Formula	Symmetry	Case	Method	Remark	ΔE$_{f}$ [eV]
C49 zirconium disilicide	-	neutral silicon-site vacancy (next to 2 Si and 6 Zr), 30-atom cell, Si-rich	LDA	doubtful: it includes the strain energy of another functional's geometry	1.61
SnSiGe$_{2}$	Pm, no. 6	neutral germanium-site vacancy (site 6 of 6), 24-atom cell, from the pure elements	AM05	doubtful: it includes the strain energy of another functional's geometry	1.43
Ga$_{2}$TeSe	P3m1, no. 156	neutral tellurium-site vacancy (site 2 of 2), 32-atom cell, from the pure elements	PET-OMat-S (machine-learned potential)	doubtful: it includes the strain energy of another functional's geometry	1.84
Lu$_{3}$GaO$_{6}$	R-3, no. 148	neutral gallium-site vacancy (site 2 of 2), 40-atom cell, from the pure elements	revPBE+D3(BJ)	doubtful: it includes the strain energy of another functional's geometry	8.96
niobium disilicide	P3$_{2}$12, no. 153	neutral silicon on the niobium site, 27-atom cell, Nb-rich	MACE-MPA-0 (machine-learned potential)	-	4.80
Sn$_{2}$SSe	Pmn2$_{1}$, no. 31	neutral selenium-site vacancy, 32-atom cell, from the pure elements	SevenNet-0 (machine-learned potential)	doubtful: it includes the strain energy of another functional's geometry	1.79
In2GaB3N3P3	P31m	neutral Ga-on-In antisite, 36-atom cell, from the pure elements	optB88-vdW	doubtful: it includes the strain energy of another functional's geometry	-0.94
AlBN$_{2}$	P3m1, no. 156	neutral nitrogen-site vacancy (next to 1 B), under -1% of biaxial strain in the (0001) plane, 36-atom cell, from the pure elements	PBEsol	doubtful	4.36
B2 AlIr	Pm-3m	neutral B interstitial, 32-atom cell, Al-rich	PET-OMat-S (machine-learned potential)	-	4.09
Ti$_{2}$CN	R-3m, no. 166	neutral titanium-site vacancy, 28-atom cell, from the pure elements	PBEsol	-	6.22
B$_{4}$NP$_{3}$	Pmm2, no. 25	neutral native boron interstitial, 32-atom cell, from the pure elements	PBE	-	1.10
WMoSe$_{2}$Te$_{2}$	P3m1, no. 156	neutral selenium on the tellurium site (next to 3 Mo), 24-atom cell, from the pure elements	rev-vdW-DF2	-	-0.70
MgCu2-type SrAl$_{2}$	Fd-3m, no. 227	neutral strontium-site vacancy, 24-atom cell, Al-rich	PET-OMat-S (machine-learned potential)	-	1.30
Ba$_{3}$AlNbO$_{7}$	I4mm, no. 107	neutral native barium interstitial, 24-atom cell, from the pure elements	PBEsol	doubtful	5.28
α-trisilicon tetranitride	-	neutral native silicon interstitial, 28-atom cell, Si-rich	LAK	doubtful: it includes the strain energy of another functional's geometry	6.92
Al$_{5}$PAs$_{4}$	R3m, no. 160	neutral phosphorus on the arsenic site (site 3 of 4), 40-atom cell, from the pure elements	PBEsol	-	-0.27